[HSE06] KMnF3 (potassium manganese fluoride) (#140), gold incorporated on the manganese sublattice, on 1 of 8 sublattice sites: calculated largest gap near EF = 2.588 eV, calculated E_gap (HOMO-LUMO) = 0.000 eV, total spin magnetic moment of the cell = 4 μB, largest single-site spin moment (m_max) = 4.627 μB
[HSE06] Ga3Al5Sb8 (gallium aluminum antimonide) (#160), silicon incorporated on the gallium sublattice (site 2 of 3), 16.7% Si doping (remark: doubtful: the cell isn't fully relaxed): calculated E_gap (HOMO-LUMO) = 0.000 eV
[r2SCAN] intermetallic La3Pt4 (#148), lutetium incorporated on the lanthanum sublattice, on 1 of 12 sublattice sites: substitution energy = 0.00 eV
[r2SCAN] Mn4GaAl (Cmmm), (100) surface, 3.9 Å film: calculated Eg = 0.00 eV
[r2SCAN] intermetallic CoPt2 (#189): total magnetic moment per atom = 0.97 Bohr magnetons per atom
[PBEsol] intermetallic V6Ni7 (#166), neutral missing nickel atom (6-fold site), supercell size: 52 atoms: DOS within ~0.4 eV of EF = 1.272 states/eV per atom, spin polarization P close to the Fermi level = 1.46 %, total spin magnetic moment of the cell = 7.638 μB, largest single-site spin moment (m_max) = 0.783 μB
[r2SCAN] intermetallic ScNbPd6 (#123), neutral niobium on the scandium site, 32-atom cell, μi = μi(pure element): energy of formation = 2.98 eV
[rMS-RPBEl] Al8Ge (aluminum germanide) (#139) (remark: doubtful): DOS within ~0.4 eV of EF = 0.436 states/eV per atom
[r2SCAN] BeTlCl3 (C2/m): V/N = 25.2 Å³/atom
[PBEsol] Zn3Ta2O8 (zinc tantalum oxide) (#15), scandium incorporated on the zinc sublattice (site 2 of 2), on 1 of 6 sublattice sites: total spin magnetic moment of the cell = 0.959 μB
[PBEsol] intermetallic PuRh3(111) (#221), d_slab = 4.5 Å: DOS within ~0.2 eV of EF = 4.051 states/eV per atom
[PBEsol] Ti3Nb3Ge4 (titanium niobium germanide) (#38): DOS within ~0.4 eV of EF = 0.449 states/eV per atom
[WC] LaVO4 (lanthanum vanadium oxide) (#88), neutral missing lanthanum atom, 48-atom cell, μi = μi(pure element) (remark: doubtful: it includes the strain energy of another functional's geometry): energy of formation = 14.68 eV
[HISS] C2HfN3Ti4 (#160): DOS within ~0.4 eV of EF = 0.258 states/eV per atom
[LDA] Y2InP (yttrium indium phosphide) (#166), neutral yttrium on the indium site, 28-atom cell, μi = μi(pure element) (remark: doubtful: it includes the strain energy of another functional's geometry): energy of formation = 1.53 eV
[r2SCAN] Mo3CrC4 (molybdenum chromium carbide) (#44), (100) slab, d_slab = 7.1 Å: DOS within ~0.2 eV of EF = 0.463 states/eV per atom